Simulation summary

PBEsol on r²SCAN geometries predicts that cadmium impurity atoms dissolved in scandium trialuminide [#221] (rich limits from the elemental reference phases or the onset of spontaneous vacancy formation, neglecting secondary compound phases) (remark: the same calculation in r2SCAN missed its lab check) has an Al-rich equilibrium activation enthalpy of diffusion via V_Al, with its most stable site as the zero of energy of 2.56 eV and an equilibrium activation energy for diffusion by the Al vacancy mechanism, relative to its most stable site (Sc-rich limit) of 1.93 eV.

r²SCAN on HSE06 geometries gives Mn on Ga's site in zinc-blende GaAs [F-43m] (charge -1, spin 5/2, about Td symmetry, nucleus: Mn with 4 As at 2.51 Å, part of the defect and with the most spin) (remark: transition-metal guests' couplings missed their lab check; the orbital term is left out, and may be large) an isotropic part of the manganese-55 hyperfine interaction of -20.7 MHz and a ⁵⁵Mn anisotropic hyperfine coupling b (A∥ = a + 2b) of 0.00 MHz.